Simulation summary

Within ωB97M-V//ωB97X-D3(BJ), the gas-phase DEA reaction PdO(OH) + e⁻ → Pd(OH)⁻ + O (remark: not checked against measurements) is found to have a thermochemical threshold energy at 0 K of 1.31 eV. initially bare α-quartz SiO2(0001), closed by siloxane bridges, after adsorbing 1.4 HBr per nm² (1.44 nm² cell) was studied in r2SCAN+rVV10 (remark: a rebuilt layer, which a real surface needn't reach; from a provisional projection), where its mean Br-Si ICOHP (added Br bonded to 1 Si) equals -7.65 eV and its mean Br-Si bond order ICOBI (added Br bonded to 1 Si) equals 0.97. An O atom (bonded to 1 In, 1 Ga and 1 Zn; 3.32 Å from the defect) at an O vacancy (charge 0; the missing O was bonded to 2 In and 1 Zn; nearest metals Zn at 1.7 Å, In at 1.8 Å, In at 2.3 Å, Ga at 3.2 Å and Ga at 3.2 Å) in amorphous InGaZnO4 (cooled at 270 K/ps) was studied in r²SCAN (remark: such values missed their lab check; a learned potential made the glass), where its quadrupole coupling C_Q of ¹⁷O equals 4.59 MHz and its field-gradient asymmetry η equals 0.05. nitrogen substituting for oxygen in amorphous indium zinc oxide with In:Zn = 5:1 (at an O site originally bonded to In at 2.08 Å, In at 2.13 Å, In at 2.17 Å, In at 2.27 Å) was studied in HSE (remark: a learned potential made the glass; not checked against measurements, and a related check on crystals missed; the RPA puts such levels lower in energy; one site in one model), where its transition level below conduction band (+1/-1) equals 0.55 eV.